crystal, space group, functional, volume [Å3/atom]
CaMg7Hg8O16, No. 12, DFT-PBEsol, 13.7